With HSE06 on r2SCAN geometries, we obtain for an O atom (bonded to 2 In and 1 Ga; 3.29 Å from the defect) at an O vacancy (charge 0; the missing O was bonded to 2 Ga and 1 Zn; nearest metals Zn at 1.6 Å, Ga at 1.8 Å, Ga at 1.8 Å, Zn at 3.2 Å and In at 3.4 Å) in amorphous InGaZnO4 (cooled at 270 K/ps) (remark: such values missed their lab check; a learned potential made the glass) a quadrupole coupling C_Q of ¹⁷O of 4.66 MHz.